DFT results

1. RhMgGe3 in I4mm: PET-OMat-S (machine-learned potential) lowest optical phonon frequency at Γ (imaginary shown as negative) 64.41 cm^-1
2. GeSi3 in P3m1: DFT-PBE lowest optical phonon frequency at Γ (imaginary shown as negative) 88.96 cm^-1
3. Sn2AuPd5 in Amm2: PET-OMat-S (machine-learned potential) lowest optical phonon frequency at Γ (imaginary shown as negative) 42.36 cm^-1
4. 2H delafossite copper gallium oxide, +1.6% biaxial strain in the (0001) plane: DFT-PBE lowest optical phonon frequency at Γ (imaginary shown as negative) 46.71 cm^-1
5. SnPbLi2 in P4/mmm, -1.5% uniaxial strain along [110]: DFT-PBE lowest optical phonon frequency at Γ (imaginary shown as negative) 19.50 cm^-1
6. Ge7C in P-43m: GFN1-xTB (tight binding) lowest optical phonon frequency at Γ (imaginary shown as negative) 69.69 cm^-1
7. Mo2SeS3, nanosheet: CHGNet 0.3.0 (machine-learned potential) lowest optical phonon frequency at Γ (imaginary shown as negative) 118.0 cm^-1
8. SnIn3Cu2Ag2 in Pmm2: PET-OMat-S (machine-learned potential) lowest optical phonon frequency at Γ (imaginary shown as negative) 23.74 cm^-1